DFT results

Task: estimate the HSEsol result for the Cd(Mg) defect in SnMnMg (P4/nmm) (substituted fraction x = 1/8).
Answer: DOS near EF (about ±0.4 eV) 0.279 states/eV per atom, spin polarisation near the Fermi level -19.31 %, net spin magnetization integrated over the cell 33.38 Bohr magnetons and largest atomic spin magnetic moment 4.340 Bohr magnetons

Task: estimate the DFT-PBEsol result for PtSeTe (010) (C2/m) (d_slab = 6.0 Å).
Answer: DOS near EF (about ±0.2 eV) 0.562 states/eV per atom

Q: What does GAM give for Cu4Y3Si2 (C2/m)?
A: The DOS near EF (about ±0.4 eV) is 0.562 states/eV per atom.

Task: estimate the DFT (LDA) result for ScIrGa (Pnma).
Answer: DOS near EF (about ±0.4 eV) 0.546 states/eV per atom

Q: What does PBEsol+DMFT give for CoIr2 (110) (I4/mmm) (d_slab = 9.4 Å)?
A: The largest persistent d-electron local moment in the paramagnet is 0.988 Bohr magnetons, the largest instantaneous d-shell moment m_inst is 1.717 Bohr magnetons and the quasiparticle mass enhancement 1/Z is 1.709.

Q: What does DFT-PBEsol give for the Mg(Pb)^× defect (site 1 of 3) in Pb3MgS3Se (R3m) (32-atom cell, chemical potentials of the pure elements)?
A: The E_f is -1.41 eV.

Task: estimate the DFT-PBEsol result for Cu3RuLa4 (Pmm2).
Answer: average volume per atom 23.4 Å³/atom

Q: What does DD-r²SCANH give for La4H3F9 (Cm)?
A: The calculated VBM–CBM gap is 7.59 eV.

Task: estimate the DFT (r2SCAN) result for Pb3Sn2S3Se2 (Cm).
Answer: unit cell dimension a 7.338 angstrom, unit cell dimension b 4.237 angstrom and unit cell dimension c 17.48 angstrom

Task: estimate the DFT (LDA) result for Cr substituting for W in WPd3Cu2 (P4/mmm) (1 in 4) (remark: doubtful).
Answer: net spin magnetization integrated over the cell 1.296 Bohr magnetons

Task: estimate the DFT (LDA) result for Sr2Ag2In (C2/c).
Answer: average volume per atom 26.2 Å³/atom

Q: What does DFT-PBEsol give for the Pt(Ni) defect in Al4Cu2NiRh (C2) (substituted fraction x = 1/4)?
A: The DOS near EF (about ±0.4 eV) is 0.313 states/eV per atom.

Q: What does DD-r²SCANH give for Ga substituting for In in orthorhombic LaInO3 (Pnma) (12.5% Ga)?
A: The calculated widest band gap in the vicinity of the Fermi level is 5.362 eV and the calculated E_gap (HOMO-LUMO) is 5.362 eV.

Task: estimate the PET-OMat-S (machine-learned potential) result for AlIr3YB (P6_3/mmc).
Answer: bulk modulus B0 198 GPa

Task: estimate the DFT-PBEsol result for Zn3HgSe4 (Cm).
Answer: conduction-band effective mass 0.05 m0

Q: What does r²SCAN-L give for a neutral Ta vacancy (site 1 of 3) in Ta3NbTi2C6 (P3m1) (48-atom cell)?
A: The DOS near EF (about ±0.4 eV) is 0.284 states/eV per atom.

Task: estimate the DFT (r2SCAN) result for the V(S)^× defect (4-fold site) in a sheet of Sn2S3 (30-site supercell, μ_S at the S-rich limit).
Answer: E_f 1.98 eV

Task: estimate the DFT (r2SCAN) result for the (010) surface of Hf2CoSi2 (C2/m) (5.8 Å film).
Answer: workfunction 4.27 eV

Task: estimate the DFT-PBEsol result for a slab cut parallel to the (110) plane of Al4Ga2Ba (film thickness ~9 Å, plane indexed on the ordered lattice) (remark: doubtful).
Answer: DOS near EF (about ±0.2 eV) 0.380 states/eV per atom

Q: What does OFR2 give for Mo substituting for Zr in rock-salt ZrC (Fm-3m) (1 in 16) (remark: doubtful: it includes the strain energy of another functional's geometry)?
A: The substitution energy is 2.07 eV.

Task: estimate the DFT (r2SCAN) result for the (001) surface of LuSn2 (Cmcm) (4.3 Å film).
Answer: surface energy γ 0.78 J/m²

Q: What does BEEF-vdW give for AgCeSi2 (001) (Cmcm) (d_slab = 4.1 Å)?
A: The magnetic moment per atom is 0.01 μ_B/atom.

Q: What does optB86b-vdW give for NiCo3Al2 (P4/mmm)?
A: The DOS near EF (about ±0.4 eV) is 0.966 states/eV per atom, the spin polarisation near the Fermi level is -43.55 % and the largest atomic spin magnetic moment is 0.878 Bohr magnetons.

Q: What does DFT (r2SCAN) give for a neutral In-on-P antisite (site 5 of 5) in In2Al6P5As3 (P3m1) (48-atom cell)?
A: The average nearest-neighbor outward relaxation at the defect site is 0.231 angstrom and the greatest distance moved by any host atom is 0.231 angstrom.

Q: What does DFT-PBEsol give for a slab cut parallel to the (001) plane of ScAs (ca. 14 Å thick)?
A: The unit cell dimension a is 3.826 angstrom, the mean NN distance is 2.671 angstrom and the distance between the outermost atomic planes is 11.02 angstrom.

Task: estimate the PET-MAD-S 1.6 (machine-learned potential) result for Ag3Cu4 (I4mm).
Answer: bulk modulus B0 111 GPa

Q: What does DFT-PBEsol give for HfCu2Rb2Te4 (C222)?
A: The bulk modulus B0 is 26 GPa.

Q: What does DFT (r2SCAN) give for the (100) surface of SrMnPdAs2 (I-4m2) (6.2 Å film) (remark: doubtful)?
A: The surface energy γ is 1.08 J/m².

Task: estimate the DFT-PBEsol result for GaNi2Y2 (010) (Immm) (d_slab = 13.2 Å).
Answer: DOS near EF (about ±0.2 eV) 0.819 states/eV per atom

Q: What does HSE12s give for CrGdO4 (110) (I4_1/amd) (d_slab = 7.6 Å)?
A: The calculated VBM–CBM gap is 0.00 eV.

Q: What does vdW-DF-cx give for Y6Sb5Se (C2/m)?
A: The DOS near EF (about ±0.4 eV) is 0.237 states/eV per atom.

Task: estimate the hybrid DFT (HSE06) result for the v(H)^× defect in a sheet of VSe2H (48-atom host supercell).
Answer: electron affinity 4.56 eV